DFT results

crystal & symmetry & system & theory & remark & result \\
\hline
4H-SiC & P6$_{3}$mc, No. 186 & substitutional P impurity at the C site adjacent to a substitutional F impurity at the C site, 4H polytype, charge +1, spin 1/2, on the quasi-cubic site of C and the quasi-cubic site of C, about C1 symmetry, nucleus: C with 4 Si at 1.86 to 1.90 Å, 1.86 Å from the atom with the most spin & r2SCAN on HSE06 geometries & - & net spin on the atom (in its Voronoi cell) 0.060 electrons \\
tungsten film growth reaction W(CO)$_{6}$(g) + 6 O$_{3}$(g) → W(s) + 6 CO$_{2}$(g) + 6 O$_{2}$(g) & - & - & r2SCAN+rVV10//rev-vdW-DF2 & this method missed its lab check, putting depositions too far uphill & electronic reaction energy -25.12 eV; reaction free energy with each gas at 1 bar (200 °C) -27.92 eV; reaction free energy with each gas at 1 bar (300 °C) -28.53 eV; reaction free energy with each gas at 1 bar (400 °C) -29.13 eV \\
Ru(acac)3 adsorbed on Al-terminated RuAl(100) precovered with 11.2 H per nm² & - & 1.61 nm² cell, acac: acetylacetonate & rev-vdW-DF2 & - & net Bader charge on the adsorbate -2.72 e; work function change on adsorption -1.14 eV; highest harmonic wavenumber of the adsorbate 3108 cm-1 \\
ordered Hf$_{0.5}$Zr$_{0.5}$O$_{2}$ & Pc, No. 7 & substitutional Pt impurity at the Hf site, polar orthorhombic phase, Hf and Zr in alternate (001) planes, charge +1, spin 1/2, about C1 symmetry, nucleus: O with 1 Pt at 1.97 Å and 2 Zr at 2.06 to 2.22 Å, 2.91 Å from the atom with the most spin & DD-PBE0 on HSE06 geometries & - & isotropic ¹⁷O hyperfine coupling a -6.43 MHz; axial ¹⁷O hyperfine coupling b (A∥ = a + 2b) -6.26 MHz; quadrupole coupling eQVzz/h of ¹⁷O -8.12 MHz; net spin on the atom (in its Voronoi cell) 0.032 electrons \\
reactant complex of the gas-phase abstraction Ir(EtCp)(CO)2 + Cl → Ir(cyclo[C(CH2CH2)CHCHCHCH])(CO)2 + HCl & - & spin doublet & ωB97X-D3(BJ) & - & C-H distance (bond that the reaction breaks) 1.10 Å; C-H Mayer bond order (bond that the reaction breaks) 0.96; Cl-H distance (bond that the reaction forms) 2.98 Å; Cl-H Mayer bond order (bond that the reaction forms) 0.00 \\
aqueous conversion of [Sr(H3SiO4)(OH)(H2O)6] (distorted dodecahedral, singlet, ligand bound by 1 OH, protonated at O ×2 and coordinated O) to [Sr(H3SiO4)(OH)(H2O)5] (pentagonal bipyramidal, singlet, ligand bound by 1 O, protonated at O ×3) & - & balanced by liquid water; ligand, in any protonation state: silicate & LC-ωPBE-D3(BJ)/SMD//B3LYP-D4 with no outer waters & not checked against measurements & standard Gibbs energy change at 25 °C -7.7 kJ/mol \\
Ru(cymene)(chd) adsorbed on Ru(0001) precovered with 7.5 O per nm² & - & 1.59 nm² cell, chd: 1,3-cyclohexadiene, cymene: p-cymene & optB88-vdW//rev-vdW-DF2 & the same calculation in rev-vdW-DF2 missed its lab check on clean surfaces; includes a transfer of charge that depends on the cell, and is probably overstated & adsorption energy (negative if bound) -1.56 eV \\
the reaction TiI4* → TiI3* + I* on Al-terminated Al3Ti(110) precovered with 17.9 Ti per nm² & - & 1.4 nm² cell & harmonic transition-state theory on RPBE//rev-vdW-DF2 & the program warned about an electronic state; may be too fast, as any rise to the separated fragments isn't counted & log10 of the reaction probability per collision from the gas (300 °C) 0.0 \\
gas-phase reaction SnHCl + H$_{2}$ → SnH$_{2}$ + HCl & - & - & PBE0-D3(BJ)//ωB97X-D3(BJ) & the same calculation in ωB97M-V missed its lab check on activation energies; the saddle lies below the separated products & activation enthalpy at 298 K (from separated reactants, singlet path) 92.7 kJ/mol \\
B4 ZnO & - & substitutional Te impurity at the O site, total magnetization (μB): 1 for q = +1, 0 for q = 0 & HISS & this method missed its lab check & transition level above valence band (+1/0) 1.29 eV; transition level below conduction band (+1/0) 2.17 eV \\
near-interface V_P-F defect in an Al$_{2}$O$_{3}$/In-terminated InP(001) stack & - & 2.0 Å below interface 1 on the InP side, top Al$_{2}$O$_{3}$/cation-terminated InP(001) interface & HISS & one site in one model; includes a wider rearrangement of the stack; its depth differs with its charge; not checked against measurements & passivation reaction energy (negative if exothermic) exchanging atoms with F2 molecules (Fermi level at mid-gap of InP) -4.16 eV; passivation reaction energy (negative if exothermic) from HF, releasing 1/2 H2 (Fermi level at mid-gap of InP) -1.12 eV \\
bare Cu(111) slab & - & N atom (in C2H5N; bonded to 2 C, and to Cu of the surface) of the adsorbed product of the step NMe2* → MeN=CH2* + H* (earlier: NMe2 is adsorbed alone), 1.14 nm⁻² coverage & r2SCAN ΔSCF on r2SCAN+rVV10 geometries & its lab check passed, but had no case like this; the product may have lower forms & core-level N 1s binding energy (from the Fermi level, calibrated to one measured line) 399.09 eV \\
antipolar orthorhombic (Pbca) HfO2 with Nd on 6.25% of the cation sites and compensating vacancies on 1.56% of the O sites & - & clamped to the polar phase's (001) plane at 0% biaxial strain, in its own lowest orientation, one quasi-random Hf30Nd2O63 cell & PBEsol & not checked against measurements & shortest edge of the pseudocubic cell 5.041 Å; middle edge of the pseudocubic cell 5.076 Å; longest edge of the pseudocubic cell 5.254 Å \\
amorphous In-Ga oxide (In:Ga = 1:1) & - & O atom (bonded to 3 In; 3.82 Å from the defect) at an O vacancy holding one H (charge +1; as H on metal; the missing O was bonded to 1 In and 2 Ga; nearest metals Ga at 1.6 Å, In at 2.1 Å, Ga at 2.1 Å, In at 3.5 Å and Ga at 3.7 Å) & r2SCAN & not checked against measurements; a learned potential made the glass; without the cell's charged background, about 0.2 eV higher per unit of positive charge; with the core hole its sign may differ & initial-state O 1s binding-energy shift (relative to its element's mean in the defect-free film) -0.28 eV; initial-state O 1s binding-energy shift (relative to the same atom without the defect) 0.02 eV \\
bare WC(0001), ending in W & - & ordered monolayer of the carboxylic acid C11H5F17O2 (R-COOH → RCOO* + ½ H2, R = 1H,1H,2H,2H-perfluorodecyl), areal density 3.42 nm⁻², 1-molecule supercell & rev-vdW-DF2 & this kind of calculation missed its lab check; such tilts were far too large; a carboxylate has bent over, and binds through its carbon too & tilt of the tails from the surface normal 33 degrees \\
monoclinic HfO2 & P21/c & In on Hf's site next to Nb on Hf's site, charge 0 & r2SCAN & - & Bader charge of O (one atom 3.1 Å from the defect's centre, the lower in value of 2 sorts there) -1.34 e; Bader charge of O (mean over 2 atoms 3.1 Å from the defect's centre, the higher in value of 2 sorts there) -1.26 e; Bader charge of Hf (one atom 3.2 Å from the defect's centre) 2.65 e; Bader charge of O (one atom 3.3 Å from the defect's centre) -1.26 e; Bader charge of O (one atom 3.8 Å from the defect's centre) -1.33 e; Bader charge of O (one atom 3.9 Å from the defect's centre) -1.34 e \\